Task: estimate the PBE+D3(BJ) result for In2AlGaSSe3 (P3m1) (remark: doubtful: the cell and its end members may not have kept one structure).
Answer: E_mix (ref. In2Ga2SSe3 and In2Al2SSe3, both P3m1) -9.478 meV atom⁻¹

Q: What does PBE give for a neutral missing Sc atom (VSc) (7-fold site) in Sc2CSe (R3m) (28-atom supercell)?
A: The largest displacement magnitude among host-lattice atoms is 0.495 Å.